We ran r²SCAN on Zn₂IrLa (Cmcm) and found that its DOS(EF) is 0.52 per eV per atom.

When In₃IrRhZr₃ (P6̄) is calculated with r²SCAN, the DOS(EF) is 0.34 per eV per atom.

We ran r²SCAN on TaCuCa₂O₆ (P2₁/m) and found that its DOS(EF) is 0.055 per eV per atom.

When Al₅Mn₂Ge₅ (Cmcm) is calculated with r²SCAN, the DOS(EF) is 0.34 per eV per atom.

We ran r²SCAN on Sn₂Ni₂Y (P4/nmm) and found that its DOS(EF) is 0.50 per eV per atom.

When Au₂CuPt (P4/mmm) is calculated with r²SCAN, the DOS(EF) is 0.48 per eV per atom.

We ran r²SCAN+rVV10 on CuCa₂Sb₂ (Cmc2₁) and found that its DOS(EF) is 0.51 per eV per atom.

When Y3HfNi8 (R3m) is calculated with r²SCAN, the DOS(EF) is 0.57 per eV per atom.

When Bi₄La₅S (Immm) is calculated with r²SCAN+rVV10, the DOS(EF) is 0.31 per eV per atom.

We ran r²SCAN on RuO2 (P42/mnm) and found that its DOS(EF) is 0.38 per eV per atom.

When Pd₂RhMo (R3m) is calculated with r²SCAN, the DOS(EF) is 0.88 per eV per atom.

We ran r²SCAN on AlAgLa (C2/m) and found that its DOS(EF) is 0.66 per eV per atom.

We ran r²SCAN+rVV10 on YSr₂S₃ (Fddd) and found that its DOS(EF) is 0.29 per eV per atom.

When Sn₂GaSr₃ (Pnma) is calculated with r²SCAN, the DOS(EF) is 0.52 per eV per atom.

When Sn₂Ga₂Ba (I4/mmm) is calculated with r²SCAN, the DOS(EF) is 0.35 per eV per atom.

When In₂Ag₂ScYLi₂ (P4̄m2) is calculated with r²SCAN, the DOS(EF) is 0.17 per eV per atom.